Simulation summary

According to harmonic transition-state theory on optB88-vdW//rev-vdW-DF2, the reaction Ni(Me-amd)2* → Ni(CH3NC(CH3)NCH2)(Me-amd)* + H* on Al/Ni-terminated NiAl(110) precovered with 12.2 Al per nm² (1.64 nm² cell, Me-amd: N,N'-dimethylacetamidinate) (remark: the same calculation in rev-vdW-DF2 missed its lab check on clean surfaces' barriers; the surface itself rearranges; an adsorbed state may be short-lived; may be too fast, as any rise to the separated fragments isn't counted) has a log10 of the forward rate constant in s⁻¹ (200 °C) of -3.9, a log10 of the forward rate constant in s⁻¹ (300 °C) of -0.9 and a log10 of the forward rate constant in s⁻¹ (400 °C) of 1.3.
According to r2SCAN molecular dynamics, the recoil ejection of F from the surface of bixbyite In₂O₃(111) fluorinated with 3.4 bridging F per nm² (outermost F held by 2 F-In bonds to the surface, knocked at 50° to the outward normal with a random open azimuth, 9.617 eV recoil, single trajectory, 1.78 nm² slab cell, 0 K) has a gain in potential energy (at 8.27 fs) of 0.54 eV, a gain in potential energy (at 16.97 fs) of 1.67 eV, a gain in potential energy (at 28.74 fs) of 3.17 eV, a gain in potential energy (at 41.97 fs) of 4.04 eV and a gain in potential energy (at 58.73 fs) of 4.39 eV.
At the r²SCAN level, the Zn_Al–Hᵢ center in alpha-aluminium oxide (No. 167) (ground-state structure at each charge state q) (remark: not checked against measurements) shows a relaxation volume (charge +2, Fermi level at the valence band top) of 10.6 Å³ and a relaxation volume (charge +2, Fermi level at the conduction band bottom) of 26.5 Å³.
According to r2SCAN+rVV10, the reaction Sn-O + H2O → Sn-OH + H-O of one molecule with one Sn-O bond in amorphous SnO2 (at one 1.93 Å bond picked for a low transition state, with the attacked Sn bonded to 5 O, and the leaving O to 2 Sn at an angle of 128° to the bond, in the product) (remark: a learned potential made the glass; other bonds change too; the attacked bond doesn't fully break) has a distance from the attacked Sn to the leaving O of 2.08 Å, a distance from the attacked Sn to the molecule's O of 2.05 Å, a distance from the molecule's O to the transferred H of 3.36 Å and a distance from the leaving O to the transferred H of 0.98 Å.
At the RPBE ΔSCF on r2SCAN+rVV10 geometries level, a surface Cu atom (bonded to H and 9 Cu; level with the adsorbate-free surface's top heavy atom; one of 3 alike) beside the adsorbed product of the step SiHMe3 → SiMe3* + H* on adsorbate-free Cu(111) (coverage 1.14 × 10¹⁴ cm⁻²) (remark: its lab check passed, but had no case like this; the product may have lower forms) shows a core-level Cu 2p3/2 binding energy (from the Fermi level, calibrated to one measured line) of 932.73 eV and a core-level Cu 2p3/2 binding-energy shift (relative to the substrate's own line) of -0.08 eV.
According to BEEF-vdW on rescaled rev-vdW-DF2 geometries, a single Sc-for-Ni substitution 0.1 Å under the mixed Ni–Si termination of NiSi(010) (axis convention b < a < c, Sc relaxes away from the substitutional site) (remark: the same calculation in rev-vdW-DF2 missed its lab check on pure metals; metastable, as a structure with a displaced host atom lies lower) has a substitution energy (Sc taken from solid Sc, Ni returned to ferromagnetic solid Ni) of -0.67 eV and a segregation energy (from the like site 5.0 Å deep, negative if this site is favored) of -2.51 eV.
According to r2SCAN+rVV10//rev-vdW-DF2, the dissociation of Ti(CH₃)Cl₃* into Ti(CH₃)Cl₂* and Cl* on the Si-terminated C54 TiSi₂(111) surface precovered with 5.9 I atoms/nm² (slab cell with a surface area of 1.36 nm²) (remark: the same calculation in rev-vdW-DF2 missed its lab check on clean surfaces' barriers; an adsorbed state may be short-lived; the layer has a lower arrangement that the search missed) has an activation barrier from the adsorbed reactant of 0.35 eV.
At the r2SCAN-D4/SMD//B3LYP-D4 level, the aqueous cleavage of the Ge-Ge bond of GeH2-Ge on an edge of a ten-atom cage cut from germanium and capped with H, as on a (100) face (a cluster model of germanium) by water (3 additional explicit water molecules, pure water, direct pathway without an adduct) (remark: this method missed its lab check) shows a Gibbs energy of the reactant complex relative to the separated reactants (25 °C) of 16.9 kJ/mol, a Gibbs energy of the first intermediate relative to the separated reactants (with the bond broken and a new group on the center, 25 °C) of 142.0 kJ/mol, a Gibbs energy of the second intermediate relative to the separated reactants (with the bond broken and a new group on the center, 25 °C) of 137.6 kJ/mol, a Gibbs energy of the third transition state relative to the separated reactants (H transfer, 25 °C) of 134.7 kJ/mol and a Gibbs energy of the product complex relative to the separated reactants (25 °C) of 53.9 kJ/mol.
At the RPBE-D3(0) on r2SCAN+rVV10 geometries level, one S atom on free-standing graphene with a Stone-Wales defect (at the transition state for permeation) (remark: bonds of the sheet break open; the atom heals the defect) shows a size of the largest atomic moment that opposes the main one (in its PAW sphere) of 0.35 μB and a size of the largest atomic moment (in its PAW sphere) of 0.44 μB.
At the r²SCAN level, an H atom (of a hydroxyl; nearest O at 1.023 and 1.45 Å; its O has Ga at 1.88 Å (which has 4 O), Zn at 2.15 Å (5 O), In at 2.32 Å (6 O)) at interstitial H (charge +1; as a hydroxyl; nearest metals In at 2.5 Å, Ga at 2.6 Å, Zn at 2.6 Å, In at 2.6 Å and In at 2.7 Å) in amorphous In-Ga-Zn-O (In:Ga:Zn = 3:1:1) (remark: such values missed their lab check, which had only other elements; a learned potential made the glass) shows a quadrupole coupling C_Q of ²H of 0.141 MHz and a field-gradient asymmetry η of 0.04.
At the r²SCAN level, the bcc W(001)/O/bcc W(001) junction with 3.3 O atoms per nm² (lower layer first, close-packed rows parallel) (remark: an idealized interface) shows a mean Bader charge of the interlayer's O atoms of -1.23 e and a shortest O-W distance of 2.04 Å.
At the r²SCAN level, vacancy-mediated Sc diffusion in Ni₂Al₃ intermetallic (No. 164) (starting from an Sc_Ni–V_Ni pair, whose minimum-energy arrangement puts Sc on the Al sublattice) (remark: not checked against measurements; an upper bound; activation energies built on it missed their lab check) shows a migration barrier (within the (001) plane) of 2.56 eV, a upper bound on the migration barrier (in all three dimensions) of 2.81 eV and a top of the highest hop in which the guest moves (above the lowest guest-vacancy pair) of 1.68 eV.
At the RPBE level, BAs (F-43m) (in shear on (001) along [110], other stresses relaxed) shows a true shear stress (at 21% shear strain) of 24.5 GPa, a true shear stress (at 24.5% shear strain) of 25.8 GPa, a true shear stress (at 25.5% shear strain) of 25.7 GPa, a true shear stress (at 26.2% shear strain) of 25.6 GPa, a true shear stress (at 27.1% shear strain) of 25.3 GPa and a true shear stress (at 28% shear strain) of 22.3 GPa.
At the TASK on r2SCAN geometries level, 2H-CdSe (P6₃mc) with Cl substituting for 1.39% of the Se, 2.4×10²⁰ cm⁻³ (neutral dopants in a periodic supercell, lattice constants fixed at the undoped r2SCAN+rVV10 values, without SOC) (remark: the same calculation in HSE06 missed its lab check) shows a calculated change in the band gap on doping (between the host-like band edges) of -0.022 eV.
According to harmonic transition-state theory on optB88-vdW//rev-vdW-DF2, the reaction Rh(cyclo[CCHCHCHCH])* → Rh* + cyclo[CCHCHCHCH]* on Rh(100) (remark: the same calculation in rev-vdW-DF2 missed its lab check on barriers; the saddle has no imaginary mode on a rigid slab) has a log10 of the backward rate constant in s⁻¹ (300 °C, per site at unit coverages) of 12.0.
At the r2SCAN with HSE06 band edges level, the point defect Ta_Zn in MgZn₃Se₄ (magnesium zinc selenide) (No. 215) (ordered alloy, chemical potentials referenced to the elemental phases) (remark: not checked against measurements) shows a formation energy with Fermi level in mid gap of 2.17 eV and a most stable charge with Fermi level in mid gap of 1 e.
At the LAK on r2SCAN geometries level, an In atom (with a share of the trapped electrons; neighbours O at 2.13, 2.24, 2.27 and 2.44 Å; nearest metal In at 2.94 Å; 1.9 Å from the defect) at an O vacancy holding one H (charge -1; as H on metal; the missing O was bonded to 2 In and 1 Ga; nearest metals In at 1.9 Å, In at 1.9 Å, Ga at 1.9 Å, In at 3.3 Å and Ga at 3.5 Å) in amorphous indium gallium oxide with an atomic In:Ga ratio of 1:2 (remark: such values missed their lab check, which had only other elements; a learned potential made the glass; metals trap two of the electrons, and in HSE06 such forms are almost never as stable as charge +1) shows a quadrupole coupling C_Q of ¹¹⁵In of -369 MHz and a field-gradient asymmetry η of 0.28.
According to binary-encounter-Bethe (BEB) theory on Hartree-Fock orbitals with an ωB97M-V threshold, gaseous AsOBr2 (name: dibromooxoarsenic) (remark: this method missed its lab check; its ionization threshold is unsure) has a peak total electron-impact ionization cross section of 11.6 Å².
According to TASK, a Si vacancy near the interface of SiO₂ on the (11̄00) face of 4H-SiC (in 4H-SiC, 5.5 Å from interface 1, site coordinated by 4 C) (remark: one site in one model; shallow levels aren't counted; the defect moves or rebonds away from this site) has a stable charge with the Fermi level at the VBM of 4H-SiC of 2 e and a stable charge with the Fermi level at the CBM of 4H-SiC of -3 e.
According to HSE06 on r2SCAN geometries, an O atom (bonded to 1 Ga and 2 Zn; 3.22 Å from the defect) at interstitial H (charge +1; as a hydroxyl; nearest metals Ga at 2.5 Å, Zn at 2.6 Å, In at 3.0 Å, Zn at 3.0 Å and Zn at 3.1 Å) in amorphous In-Ga-Zn-O (In:Ga:Zn = 1:3:6) (remark: such values missed their lab check; a learned potential made the glass) has a quadrupole coupling C_Q of ¹⁷O of -3.18 MHz.
At the HSE06 level, the Si_As–V_As center in cubic gallium(III) arsenide (total spin moment of 1 μB in the -1 charge state and 0 μB in the -2 charge state, with a metastable structure in the -1 charge state) (remark: one charge is never the lowest (negative U); the pair isn't bound at some charges; one vibration describes it poorly; such barriers missed their lab check, and real ones can be far lower) shows a classical capture barrier from the configuration-coordinate curves (electron capture at charge -1) of 0.02 eV, a Marcus capture barrier (electron capture at charge -1) of 0.01 eV and a Marcus capture barrier (hole capture at charge -2) of 0.09 eV.
According to HSE06, an O vacancy near the interface of amorphous HfO2 on amorphous Al2O3 (4.1 Å into the amorphous Al2O3 from interface 1, at a site bonded to 3 Al) (remark: one site in one model; a metastable level; not converged with the cell's size; this method missed its lab check; includes rebonding) has a vertical level above valence band of amorphous HfO2 (charge +1 to 0) of 5.56 eV, a relaxation energy after the vertical transition (charge +1 to 0) of 1.86 eV, a vertical level above valence band of amorphous HfO2 (charge 0 to +1) of 1.69 eV, a relaxation energy after the vertical transition (charge 0 to +1) of 2.01 eV and a mass-weighted displacement ΔQ between the charge states (+1/0) of 10.0 amu^½ Å.
At the HSE06 on r2SCAN+rVV10 geometries level, wurtzite ZnO with Ce on 4.17% of the cation sites and compensating vacancies on 4.17% of the cation sites (stress-free, one quasi-random Zn44Ce2O48 cell, uniform polarization reversal through the layered hexagonal structure) (remark: not checked against measurements; includes an atom's hop to another site) shows a switching barrier of 135.6 meV per formula unit.
According to HSE06, the point defect Hg_Si in beta-silicon nitride (charge -1, spin 1/2, about Cs symmetry, nucleus: Si with 4 N at 1.69 to 1.73 Å, 1.69 Å from the atom with the most spin) has a net spin on the atom (in its Voronoi cell) of 0.006 electrons, a net s spin on the atom (in its PAW sphere) of -0.001 electrons, a net p spin on the atom (in its PAW sphere) of -0.001 electrons and a net d spin on the atom (in its PAW sphere) of 0.006 electrons.
According to B2GP-PLYP-D3(BJ)//ωB97X-D3(BJ), the gas-phase dissociative ionization e⁻ + CoCp(CO)(NCMe) → CoCp(NCMe)⁺ (rearranged) + CO + 2 e⁻ (NCMe: acetonitrile) (remark: not checked against measurements; a ground state's spin is unsure) has a thermochemical threshold energy at 0 K of 7.96 eV.
At the r²SCAN level, Au on Zr's site in monoclinic ZrO2 (P21/c) (charge -3) shows a Bader charge of Zr (one atom 3.0 Å from the defect's centre) of 2.61 e, a Bader charge of O (mean over 2 atoms 3.4 Å from the defect's centre) of -1.31 e, a Bader charge of O (one atom 3.5 Å from the defect's centre) of -1.37 e, a Bader charge of Zr (one atom 3.5 Å from the defect's centre) of 2.61 e, a Bader charge of Zr (one atom 3.6 Å from the defect's centre) of 2.63 e and a Bader charge of Zr (mean over 2 atoms 3.7 Å from the defect's centre) of 2.63 e.
At the r²SCAN level, an In atom (with a share of the trapped electrons; neighbours O at 2.06, 2.16 and 2.19 Å; nearest metal Ga at 2.66 Å; 1.88 Å from the defect) at an O vacancy holding one H (charge -1; as H on metal; the missing O was bonded to 1 In, 1 Ga and 1 Zn; nearest metals Ga at 1.5 Å, In at 1.9 Å, Zn at 2.4 Å, Ga at 3.4 Å and Ga at 3.6 Å) in amorphous In-Ga-Zn-O (In:Ga:Zn = 2:1:1) (remark: such values missed their lab check, which had only other elements; a learned potential made the glass; it may ionize in a larger cell; metals trap two of the electrons, and in HSE06 such forms are almost never as stable as charge +1) shows a quadrupole coupling C_Q of ¹¹⁵In of -267 MHz and a field-gradient asymmetry η of 0.36.
According to r2SCAN+rVV10, the reaction GaCl3(g) → GaCl2* + Cl* (dissociative adsorption) at the two atoms of one dimer (bare As and bare As) on adsorbate-free InAs(001)-β2(2×4) (top dimer, 2.96 nm² surface cell) has a length of the new Ga-As bond in the product of 2.37 Å and a length of the new Cl-As bond in the product of 2.31 Å.
According to transition-state theory with Eckart tunneling on CCSD(T)//ωB97X-D3(BJ), the bimolecular oxidative-addition reaction between RhCl₃(g) and H₂O(g) producing RhH(OH)Cl₃(g) (remark: the same calculation in ωB97M-V missed its lab check on rates; a ground state's spin is unsure; needs a change of spin, so may be far slower; may be far slower at low pressure; a path in another spin may be far faster; its basis overbinds saddles with such heavy atoms, so the barrier is probably too low) has a log10 of the rate constant in cm³ molecule⁻¹ s⁻¹ (100 °C, triplet path, high-pressure limit) of -30.5, a log10 of the rate constant in cm³ molecule⁻¹ s⁻¹ (200 °C, triplet path, high-pressure limit) of -26.8, a log10 of the rate constant in cm³ molecule⁻¹ s⁻¹ (300 °C, triplet path, high-pressure limit) of -24.2 and a log10 of the rate constant in cm³ molecule⁻¹ s⁻¹ (400 °C, triplet path, high-pressure limit) of -22.4.
At the optB88-vdW//rev-vdW-DF2 level, the reaction ZrF* + H* → Zr* + HF* on Al-terminated D023-ZrAl3(110) (remark: this method puts whole depositions too far uphill) shows a reaction energy (each species adsorbed separately) of 2.67 eV.
At the LAK on r2SCAN geometries level, an O atom (neighbours In at 2.06 Å (which has 5 O), In at 2.09 Å (4 O), In at 2.10 Å (5 O); 2.63 Å from the defect) at interstitial H (charge -1; as H on metal; nearest metals Zn at 1.8 Å, In at 2.0 Å, In at 3.3 Å, In at 3.3 Å and In at 3.4 Å) in amorphous In-Zn oxide (In:Zn = 5:1) (remark: such values missed their lab check; a learned potential made the glass; usually not the lowest form at this charge) shows a quadrupole coupling C_Q of ¹⁷O of 4.19 MHz and a field-gradient asymmetry η of 0.15.
According to r2SCAN+rVV10//rev-vdW-DF2, CH2CH2I adsorbed on Mo(110) precovered with 10.7 O per nm² (1.12 nm² cell) (remark: the same calculation in rev-vdW-DF2 missed its lab check on clean surfaces; the layer rearranges into a higher form than its reference, and a lower one may exist; the layer has a lower arrangement that the search missed) has a formation energy (against CH4(g), HI(g) and H2(g)) of 0.89 eV.